| formula | symmetry | case | functional | remark | result | experiment |
|---|---|---|---|---|---|---|
| GeSSe | - | freestanding sheet | r²SCAN | doubtful | electron affinity (EA) 5.90 eV | - |
| MnCoGe | I4mm | - | PBEsol | - | E_form -0.04 eV/atom | - |
| FeCoNi6 | Cmcm | -0.5% biaxial strain in the (010) plane | PBEsol | - | maximum distance from Ni to its first-shell neighbors 2.477 Å; ε_⊥ (normal to the (010) plane) 0.587 % | - |
| Ag3P11 | Cm, #8 | +2% (100) biaxial strain | r²SCAN | - | a-axis lattice constant 13.01 Å; lattice constant b 7.726 Å; lattice parameter c 6.757 Å; ρ 3.743 g/cc; ⟨d_NN⟩ 2.267 Å; shortest P–X distance (X in the first shell) 2.188 Å | unstrained Ag3P11 (monoclinic, Cm): density 3.88 g/cm³ (X-ray density, X-ray diffraction) |